r2SCAN+rVV10 gives a parallel bilayer of CdI2-type PbCl2 on InSe in AbbA CaB stacking (sites lettered from the bottom, anions in capitals, strained to a common lattice) (remark: not checked against measurements) a total energy with respect to AbbA BcA stacking of -6.58 meV per unit cell, an interlayer spacing d (between the facing atomic planes) of 2.965 Å, a ΔV (top vacuum − bottom vacuum) of 26.0 mV, a frequency of the shearing vibration between rigid layers of 14.8 1/cm, a rigid-layer compressional mode frequency of 23.8 1/cm and an electron transfer between the layers (positive when the upper layer gains electrons) of -0.48 ×10¹² cm⁻².

r2SCAN+rVV10 gives a parallel bilayer of SnS2 on GaSe in AbbA AbC stacking (sites lettered from the bottom, anions in capitals, strained to a common lattice) (remark: not checked against measurements) a total energy with respect to AbbA BcA stacking of 71.91 meV per unit cell, an interlayer spacing d (between the facing atomic planes) of 3.865 Å and a ΔV (top vacuum − bottom vacuum) of -14.8 mV.

r2SCAN+rVV10 predicts that a parallel bilayer of ZrSe2 on GaSe with its upper layer shifted 7/12 of the cell's long diagonal from AbbA AbC stacking (sites lettered from the bottom, anions in capitals, strained to a common lattice, AbbA BcA is at 1/3) (remark: not checked against measurements) has a total energy with respect to AbbA BcA stacking of 19.10 meV per unit cell, an interlayer spacing d (between the facing atomic planes) of 3.300 Å and a ΔV (top vacuum − bottom vacuum) of -22.0 mV.

rev-vdW-DF2 gives a parallel bilayer of CdI2-type CaCl2 on InSe in AbbA CaB stacking (sites lettered from the bottom, anions in capitals, strained to a common lattice) (remark: not checked against measurements; sensitive to the choice of valence shells) a total energy with respect to AbbA BcA stacking of -5.97 meV per unit cell and an interlayer spacing d (between the facing atomic planes) of 3.014 Å.

r2SCAN+rVV10 predicts that a parallel bilayer of SnS2 on GaS with its upper layer shifted 1/6 of the cell's long diagonal from AbbA AbC stacking (sites lettered from the bottom, anions in capitals, strained to a common lattice, AbbA BcA is at 1/3) (remark: not checked against measurements) has a total energy with respect to AbbA BcA stacking of 41.75 meV per unit cell, an interlayer spacing d (between the facing atomic planes) of 3.505 Å and a ΔV (top vacuum − bottom vacuum) of -18.3 mV.

rev-vdW-DF2 gives a parallel heterobilayer of HfS₂ on GaS with AbbA CaB stacking (sites lettered from the bottom, anions in capitals, strained to a common lattice) (remark: not checked against measurements; sensitive to the choice of valence shells) a total energy with respect to AbbA BcA stacking of 11.63 meV per unit cell and an interlayer spacing d (between the facing atomic planes) of 3.098 Å.